Formula, Space group, Functional, Result
LiMnP, #129, r²SCAN+rVV10, maximum on-site magnetic moment 3.67 Bohr magnetons; μ_0M_s 0.00 T; energy by which FM order is favored over the best competing order -534.3 meV per magnetic atom
Mn2ScTaO6, #146, r²SCAN+U, formation enthalpy -2.94 eV per atom
CdPoO3, #161, r²SCAN+rVV10, total magnetic moment per atom 0.00 μB/atom
Ba3GaS4Cl, #62, r²SCAN+rVV10, formation enthalpy -2.20 eV per atom
MgMnO3, #148, DFT (r2SCAN), mass per unit volume 4.39 g/cm^3; energy above the convex hull of competing phases -15 meV/atom; crystal binding energy relative to isolated atoms 5.15 eV per atom
NaUN2, #166, DFT-PBE, total magnetic moment per atom 0.25 μB/atom
CaAlBO4, #1, DFT (r2SCAN), formation enthalpy -3.10 eV per atom
HfTi2B6, #191, "PBEsol, fully quasi-harmonic", full-QHA α_V/3 at room temperature (PBEsol) 5.0 ppm/K
BaBeAsH, P3m1, DFT (r2SCAN), V/N 18.5 Å³/atom
tristrontium diarsenate, #166, DFT (r2SCAN), total magnetic moment per atom 0.00 μB/atom
Cs4ZrSnBi4, I222, hybrid DFT (HSE06), calculated direct band gap 0.85 eV; mass per unit volume 5.30 g/cm^3
TiSnS3, #11, hybrid DFT (HSE06), calculated electronic band gap 1.13 eV
PdTe6Cl2, #14, r²SCAN+rVV10, V/N 32.4 Å³/atom
K4CdAs2, #166, r²SCAN+rVV10, formation enthalpy -0.53 eV per atom
HfTiB2Bi2, #164, "the learned potential PET-MAD, at its own relaxed structure and not DFT's", average atomic volume at the MLIP-relaxed geometry 18.49 Å³/atom; formation energy from geometry optimization with a machine learning interatomic potential alone -0.583 eV per atom; MLIP hull distance at the MLIP-optimized geometry 67 meV/atom
Eu2GeS4, #40, DFT-PBE, formation enthalpy -1.40 eV per atom